* AuPdCs2O4 in Amm2: hybrid DFT (HSE06) (remark: doubtful: it includes the strain energy of another functional's geometry) E_form -0.71 eV/atom
* RhRu(10-10) surface in P-3m1, t_film = 9.3 Å: DFT (r2SCAN) density of states N(E) averaged over approximately EF ± 0.2 eV 1.341 states/eV per atom